Simulation summary

Task: estimate the PET-OMAD-S (machine-learned potential) result for V2O5 (space group Pmmn, No. 59) (uniaxially strained by +2% along [100], zero transverse strain) (remark: doubtful: it relaxed to a cell whose proportions differ from the given one's by over 8%).
Answer: E(ε) − E(0) 3.425 meV atom⁻¹ and uniaxial tensile stress (negative in compression) 4.274 GPa

Task: estimate the GGA-PBEsol result for CsPbBrCl2 (space group P4/mmm) (-3% biaxial strain in the (100) plane, other dimensions held).
Answer: reciprocal of the direction-averaged inverse hole effective mass 0.118 mₑ, E(ε) − E(0) 15.89 meV atom⁻¹ and mean in-plane stress (negative in compression) -2.335 GPa

Q: What does GGA-PBE give for Ca4Te3Se (space group Pm-3m, No. 221)?
A: The formation energy from the elements is -1.77 eV/atom.

Q: What does r²SCAN give for Ce2NAs (space group P3m1, No. 156)?
A: The maximum site-projected spin moment is 0.881 μB.

Q: What does r²SCAN give for GaAl3O6 (space group R3)?
A: The modulus of rigidity (Hill average) is 146.1 GPa, the VRH-averaged elastic modulus E is 366.9 GPa, the elastic stiffness coefficient c11 is 476.0 GPa, the elastic stiffness coefficient c12 is 170.6 GPa and the elastic stiffness coefficient c13 is 124.7 GPa.

Task: estimate the SCAN result for La2ScAlO6 (space group Fm-3m, No. 225) (remark: doubtful).
Answer: reciprocal of the direction-averaged inverse hole effective mass 1.007 mₑ

Task: estimate the r²SCAN result for HfVSe4 (space group Cmmm, No. 65).
Answer: total magnetic moment per atom 0.19 μB/atom

Task: estimate the GGA-PBE result for B2 IrAl (space group Pm-3m, No. 221) (at 4 GPa).
Answer: atomic volume 13.5 Å3/atom

Task: estimate the GGA-PBEsol result for γ-Ni.
Answer: unit cell dimension a 3.461 Å, theoretical density 9.401 g cm⁻³, mean NN distance 2.448 Å, minimum distance from Ni to its nearest neighbors 2.448 Å and longest Ni bond length in the first coordination shell 2.448 Å
As measured, it has a = 3.52 Å and a density of 8.9 g/cm³ (cubic, 293 K).

Q: What does GGA-PBEsol give for TiMo4 (space group R-3m, No. 166) (at 2 GPa)?
A: The theoretical electronic band gap is 0.00 eV.

Q: What does GGA-PBEsol give for RhPb2 (space group I4/mcm, No. 140)?
A: The density of states N(E) averaged over approximately E_F ± 0.2 eV is 0.550 states/eV per atom.

Q: What does PBE+D3 give for CdSiN2 (space group R3m, No. 160) (keeping the ZnSiN2 lattice)?
A: The theoretical E_g^dir is 0.180 eV.